With r²SCAN, we obtain for HfTiPd₄Al₂ in P6̄m2 a resistivity times mean free path along worst axis of 19.0 ×10⁻¹⁶ Ω m².

Calculations on Fe₂Pt₃ in Fdd2 with r²SCAN yield a resistivity times mean free path along worst axis of 16.1 ×10⁻¹⁶ Ω m² and a spin polarisation of current of 71 %.

With r²SCAN, we obtain for NiRh₄Pt₇ in P3̄m1 a resistivity times mean free path along worst axis of 15.1 ×10⁻¹⁶ Ω m² and a spin polarisation of current of 3 %.

Calculations on Y₄Ir₃ in R3̄m with r²SCAN yield a resistivity times mean free path along worst axis of 19.9 ×10⁻¹⁶ Ω m².

Calculations on Ba₂Pd₁₂P₇ in P3̄ with r²SCAN yield a resistivity times mean free path along worst axis of 29.6 ×10⁻¹⁶ Ω m².

With r²SCAN, we obtain for HfTa₂AlC₂ in P6₃/mmc a resistivity times mean free path along worst axis of 53.4 ×10⁻¹⁶ Ω m².

Calculations on FeCoPd4 in C2/m with r²SCAN yield a resistivity times mean free path along worst axis of 11.9 ×10⁻¹⁶ Ω m² and a spin polarisation of current of 47 %.

With r²SCAN, we obtain for Ca₃Ni₄As₄ in Pmmm a resistivity times mean free path along worst axis of 44.0 ×10⁻¹⁶ Ω m².